crystal, space group, method, calculated widest DOS gap near the Fermi level EF [eV], calculated HOMO-LUMO gap [eV]
Sc3Ga2AlN6, Cm, HSEsol, 3.528, 3.528